SrAl2Te4 (Cccm)
functional: r2SCAN+rVV10 shifted to the HSE06 gap
refractive index at 589 nm (along a): 2.96
refractive index at 589 nm (along b): 2.72
refractive index at 589 nm (along c): 2.72

BrNTl (P21/c, #14)
functional: r2SCAN+rVV10 shifted to the HSE06 gap
refractive index at 589 nm (perpendicular to the bc plane): 1.92
refractive index at 589 nm (along b): 2.05
refractive index at 589 nm (along c): 2.10

Am2O6ScTa (P21/c, #14)
functional: r2SCAN shifted to the HSE06 gap
refractive index at 589 nm (along b): 3.23
refractive index at 589 nm (at 56° from a): 3.16
refractive index at 589 nm (at 21° from c): 3.26

CsAuC2 (P4/mmm)
functional: r2SCAN shifted to the HSE06 gap
refractive index at 589 nm (across c): 1.74
refractive index at 589 nm (along c): 2.62

C9H4ClErN2O8 (P-1)
functional: r2SCAN+rVV10 shifted to the HSE06 gap
refractive index at 589 nm (at 13° from a): 1.61
refractive index at 589 nm (at 16° from b): 1.91
refractive index at 589 nm (at 32° from c): 2.12

Co2F2O3Se (Pnma, #62)
functional: r2SCAN+U shifted to the HSE06 gap
refractive index at 589 nm (along a): 1.84
refractive index at 589 nm (along b): 1.89
refractive index at 589 nm (along c): 1.77

AcK3Pu2S6 (C2/m, #12)
functional: r2SCAN+rVV10 shifted to the HSE06 gap
refractive index at 589 nm (nearly perpendicular to the ab plane): 2.04
refractive index at 589 nm (at 5° from a): 2.25
refractive index at 589 nm (along b): 2.28

La2ScGaO6 (P21/c)
functional: r2SCAN shifted to the HSE06 gap
refractive index at 589 nm (nearly perpendicular to the ab plane): 2.07
refractive index at 589 nm (along b): 2.08
refractive index at 589 nm (at 5° from a): 2.10

Ca2BeN2 (I4/mmm)
functional: r2SCAN shifted to the HSE06 gap
refractive index at 589 nm (across c): 2.24
refractive index at 589 nm (along c): 2.54

C9H10ClF2NPd (P-1, #2)
functional: r2SCAN+rVV10 shifted to the HSE06 gap
refractive index at 589 nm (at 51° from c): 1.61
refractive index at 589 nm (at 17° from b): 1.90
refractive index at 589 nm (at 41° from a): 1.98

AlCrSe3 (Cmc21, #36)
functional: r2SCAN+rVV10 shifted to the HSE06 gap
refractive index at 589 nm (along a): 3.51
refractive index at 589 nm (along b): 3.16
refractive index at 589 nm (along c): 3.53

Cs2PbCd2S4 (C2/m)
functional: r2SCAN+rVV10 shifted to the HSE06 gap
refractive index at 589 nm (nearly perpendicular to the ab plane): 2.43
refractive index at 589 nm (at 8° from a): 2.49
refractive index at 589 nm (along b): 2.51

BCsNa2O11P2Y2 (Cmcm, #63)
functional: r2SCAN shifted to the HSE06 gap
refractive index at 589 nm (along a): 1.62
refractive index at 589 nm (along b): 1.64
refractive index at 589 nm (along c): 1.64

N4Pm2TbY (P2/m, #10)
functional: r2SCAN shifted to the HSE06 gap
refractive index at 589 nm (nearly perpendicular to the ab plane): 2.79
refractive index at 589 nm (at 5° from a): 2.81
refractive index at 589 nm (along b): 2.81

Na2AlCrF8 (Cmmm)
functional: r2SCAN+U shifted to the HSE06 gap
refractive index at 589 nm (along a): 1.43
refractive index at 589 nm (along b): 1.39
refractive index at 589 nm (along c): 1.43

C14H18Br2I2N2 (P-1, #2)
functional: r2SCAN+rVV10 shifted to the HSE06 gap
refractive index at 589 nm (at 30° from a): 1.62
refractive index at 589 nm (at 46° from b): 1.90
refractive index at 589 nm (at 43° from c): 2.34